the gas-phase dissociative electron attachment e⁻ + ZnHMe → ZnMe⁻ + H was studied in CCSD(T)//ωB97X-D3(BJ) (remark: not checked against measurements), where its reaction threshold energy from thermochemistry at 0 K equals 2.55 eV.
Σ5 [001] symmetric tilt GB with (210) boundary plane in fcc Ag was studied in GGA-PBEsol (remark: not checked against measurements), where its W_sep (work of separation) equals 1.77 J m⁻².